initially bare rutile GeO2(110), after adsorbing 0.9 HCl per nm², 1.07 nm² cell / r²SCAN+rVV10 (remark: sensitive to the slab's thickness) / number of broken back bonds in the cell: 0
initially bare amorphous Al2O3, after replacing 14.4 O per nm² by S, 1.11 nm² cell / r²SCAN+rVV10 (remark: a rebuilt layer, which a real surface needn't reach; one patch of a glass that a learned potential made; the slab may be too thin) / number of broken back bonds in the cell: 5
initially bare diamond(100), with symmetric dimers (2×1), after adsorbing 4.0 HCl per nm², 1.01 nm^2 surface supercell / r²SCAN+rVV10 (remark: r2SCAN+rVV10's magnetism here may be an artefact) / number of broken back bonds in the cell: 0
initially bare cubic TaN(100), after adsorbing 20.8 H per nm², 0.77 nm² cell / r²SCAN+rVV10 (remark: a rebuilt layer, which a real surface needn't reach; r2SCAN+rVV10's magnetism here may be an artefact; the slab may be too thin; the starting surface has a lower form) / number of broken back bonds in the cell: 8